Simulation summary

1. Ag3 Pt1 (R-3m): EAM (force field) isotropic shear modulus μ (Hill approximation) 40.90 GPa, Hill-averaged Young's modulus 110.9 GPa, C11 226.3 GPa, C12 118.4 GPa, C13 83.60 GPa, C33 161.4 GPa